Compound	Space group	Case	Theory	Remark	ΔEf [eV]
Ag2Cu3Al8	No. 65	neutral aluminum monovacancy (11-fold site), 26-atom cell, from the pure elements	DFT (r2SCAN)	-	0.5
Fr2RbGaF6	No. 225	neutral francium monovacancy, 30-atom cell, from the pure elements	DFT (r2SCAN)	-	7.1
WSe6ICl6	No. 2	neutral chlorine-on-selenium antisite defect (site 3 of 3), 28-atom cell, from the pure elements	PET-OMat-S (machine-learned potential)	doubtful: it includes the strain energy of another functional's geometry	-0.1
LaZrN2	No. 166	neutral nitrogen monovacancy, 28-atom cell, from the pure elements	MACE-MPA-0 (machine-learned potential)	-	3.4
Sc4RhZnGa2	R-3m	neutral Zn vacancy, 32-atom cell, from the pure elements	DFT (r2SCAN)	-	1.3
La2AgCu3As4	P-4m2	neutral La vacancy, 30-atom cell, from the pure elements	PET-OMat-S (machine-learned potential)	-	3.6
Hf8Al2C3N3	No. 164	neutral nitrogen-on-carbon antisite defect (site 1 of 2), 48-atom cell, from the pure elements	DFT (r2SCAN)	-	-1.9
Fr2MoCl6	Fm-3m	neutral Mo vacancy, 36-atom cell, from the pure elements	r2SCAN+D3(BJ)	-	8.3
Sc2InAl2N5	No. 44	neutral indium-on-aluminum antisite defect (site 1 of 2), 50-atom cell, from the pure elements	DFT-PBEsol	-	3.2
GeSi3C3Sn	No. 5	neutral tin-on-silicon antisite defect (next to 2 C), 32-atom cell, from the pure elements	r2SCAN+SOC	-	2.2
Mg4Pt5Cu	P4/mmm	neutral B interstitial, 40-atom cell, from the pure elements	PET-OMAD-S (machine-learned potential)	-	0.9
YFe4Ni8	No. 12	neutral nickel monovacancy (10-fold site), 26-atom cell, from the pure elements	DFT-PBEsol	doubtful: it relaxed to a cell whose proportions differ from the given one's by over 8%	1.6